DFT results

fluorine substituting for oxygen in amorphous InGaZnO4 with a low density of 4.75 g/cm³, charge -1, as a fluoride ion, with two electrons trapped near it, with F bonded to Ga at 1.86 Å, Zn at 2.35 Å, In at 2.55 Å; DFT (r2SCAN) (remark: a learned potential made the glass; in a larger cell the conduction band may take its electrons); highest harmonic wavenumber of the defect's atoms, with the host held 419 cm-1; Bader charge of that F -0.80 e
gas-phase reaction Al(CH3CH(CH3)O)(CH3)2 + SiH(NH2)3 → AlH(CH3)2 + Si(NH2)3(OCH(CH3)2), second reactant: a molecular model of a hydride on nitride; surface modeled: silicon nitride; ωB97M-V//ωB97X-D3(BJ) (remark: not checked against measurements; the saddle lies below the separated products); activation enthalpy at 298 K (from separated reactants, singlet path) -11.3 kJ/mol
gaseous Mo(CO)(PH3), name: carbonyl(phosphine)molybdenum; ωB97M-V//ωB97X-D3(BJ) (remark: not checked against measurements; a ground state's spin is unsure; the neutral has a lower form); vertical ionization energy 6.41 eV; adiabatic ionization energy 5.61 eV; adiabatic electron affinity (the anion is rearranged) 2.24 eV
an antiparallel bilayer of ZrSe2 sliding from AbC AcB to AbC BaC stacking, at -4% biaxial strain, sites lettered from the bottom, anions in capitals; DFT-LDA (remark: not checked against measurements; rough, as the gap is nearly or fully closed); energy of a shear domain wall (Frenkel-Kontorova model) 0.506 eV/nm; energy of a tensile domain wall (Frenkel-Kontorova model) 0.777 eV/nm; width of a tensile domain wall (Frenkel-Kontorova model) 5.66 nm
Si substituting for Sc at the Σ5 (210)[001] symmetric tilt grain boundary in L12 Al3Sc, 2.68 solute atoms per nm²; DFT (r2SCAN); shortest Si-Al distance 2.56 Å; shortest Si-Sc distance 2.77 Å; expansion normal to the boundary, relative to the clean one 0.06 Å
gaseous Sn(acac)2, acac: acetylacetonato; PBE0-D3(BJ); dipole moment 3.69 D; HOMO energy -6.71 eV; calculated HOMO-LUMO gap 5.43 eV; zero-point energy 589.9 kJ/mol; standard entropy at 298 K 572 J/(mol K); harmonic wavenumber of the strongest infrared band 1574 cm-1
Bernal-stacked bilayer BN in the parallel Ab Bc configuration, with +2% biaxial strain applied, stacking notation starts at the bottom, capitals mark anions; r2SCAN+rVV10 (remark: not checked against measurements); calculated band gap 5.0 eV
amorphous Si3N4 with 4.3 NH2 and 4.3 NH per 100 Å² of surface, reaction N-H* + Hf(OtBu)4 → N-Hf(OtBu)3* + tBuOH (Hf(OtBu)4 = tetrakis(tert-butoxo)hafnium) at a full inhibitor layer of acetylacetone (enol) (bound by Hacac + NH2* → C5H7O2* + NH3; 3.4 per nm²), less one molecule per cell,, 10 Pa gas pressure, 1.16 nm² cell; transition-state theory on rev-vdW-DF2//r2SCAN+rVV10 (remark: not checked against measurements; a higher saddle may lie on the way; crowded by its periodic images; its edge-sharing tetrahedra may be unusually reactive; one patch of a glass that a learned potential made; the slab has a lower form; with estimated vibrations); log10 of the net rate per site in s⁻¹, ignoring competing reactions (150 °C) -42.4; log10 of the net rate per site in s⁻¹, ignoring competing reactions (250 °C) -35.4; log10 of the net rate per site in s⁻¹, ignoring competing reactions (350 °C) -30.7
gaseous ZrF3⁻, singlet, anion of: zirconium trifluoride; ωB97X-D3(BJ); zero-point energy 0.131 eV
one C atom filling a single Si vacancy in the top atomic layer of the Si-terminated (011) facet of IrSi, axes chosen so that b < a < c; rev-vdW-DF2 (remark: this method missed its lab check on pure metals); substitution energy (C taken from gaseous CH4 minus 2 H2, Si returned to solid Si) 3.95 eV; segregation energy (from the like site 4.5 Å deep, negative if this site is favored) -1.02 eV
aluminum and fluorine co-doped monoclinic HfO2 (P21/c) with cation-site and anion-site dopant fractions of 12.5% and 6.25% respectively, relaxed lattice parameters and positions (zero stress), one Hf28Al4O60F4 SQS, no configurational averaging; DFT (r2SCAN) (remark: not checked against measurements; a more distorted form of the stress-free polar phase is lower); energy relative to the polar Pca21 phase -70.7 meV per formula unit
otherwise H-covered 4H-SiC(0001), reaction NH2* → NH* + H* (decomposition of an adsorbed fragment; the group's H moves to a surface Si atom that is two bonds from its site) at two neighbouring top atoms (Si-NH2 and bare Si), 0.98 nm² cell; r2SCAN+rVV10; Bader charge of the reacting Si atom at the transition state 2.64 e; Bader charge of the reacting N atom at the transition state -1.34 e; Bader charge of the reacting H atom at the transition state -0.35 e